DFT results

Al6AsP2Sb3 (No. 157)
functional: LDA
remark: doubtful: it includes the strain energy of another functional's geometry
energy of mixing from Al2AsSb and Al2PSb in the P3m1 structure: -1.126 meV/atom